DFT results

AuBaSc (P4/nmm, No. 129); r2SCAN meta-GGA; states at Fermi level with spin-orbit coupling 1.16 per eV per atom
Au₃N₂Sc₇ (Cmmm, No. 65); r2SCAN meta-GGA; states at Fermi level with spin-orbit coupling 0.93 per eV per atom
Ba₃Bi₄Rh₂ (C2/m, No. 12); r2SCAN+rVV10; states at Fermi level with spin-orbit coupling 0.48 per eV per atom
AuBi₂Hf₆ (P-62m, No. 189); r2SCAN meta-GGA; states at Fermi level with spin-orbit coupling 0.55 per eV per atom
Am₃O₁₆SrV₄ (P-4m2, No. 115); r2SCAN meta-GGA; states at Fermi level with spin-orbit coupling 0.47 per eV per atom
AgCu₂Pt (Cmmm, No. 65); r2SCAN meta-GGA; states at Fermi level with spin-orbit coupling 0.28 per eV per atom
Ge₃Ni₄SnSr₂ (P-4m2, No. 115); r2SCAN meta-GGA; states at Fermi level with spin-orbit coupling 0.57 per eV per atom
BMgPt₃ (R-3m, No. 166); r2SCAN meta-GGA; states at Fermi level with spin-orbit coupling 0.19 per eV per atom; cohesive energy with spin-orbit coupling 5.24 eV/atom